Formula & Space group & Case & Method & Remark & Result \\
\hline
ordered Cd0.25Zn0.75O & Pm & - & SevenNet-0 (machine-learned potential) & - & ΔH_f -1.34 eV atom⁻¹ \\
ilmenite-type ZnSnO3 & R-3 & (0001) surface, 9.5 Å film & PBE & - & mean NN distance 1.998 Å; film thickness (nucleus to nucleus) 7.423 Å; minimum nearest-neighbour distance 1.910 Å \\
Si3Ge2Sn(11-20) surface & P3m1 & hydrogen-terminated film, 8.1 Å thick & PBE & doubtful: it includes the strain energy of another functional's geometry & surface energy γ relative to the bulk crystal and gas-phase H2 0.162 J m⁻² \\
calcium scandium ruthenium oxide (Ca2ScRuO6) & R-3 & - & HSE03 & - & calculated E_g 1.79 eV \\